Simulation summary

Within DFT-PBE, a neutral Pt-on-Ru antisite in RuPt4 (I4/mmm) (25-atom cell) is found to have an avg. 1NN radial relaxation around the defect (+ outward, − inward) of 0.033 angstrom and a displacement d_max of the most displaced host atom of 0.051 angstrom.
Within DFT-PBEsol, the diamond cubic Si(1 1 1) surface (Fd-3m) (d_slab = 6.3 Å, hydrogen termination) is found to have an E_vac − E_VBM of 4.88 eV.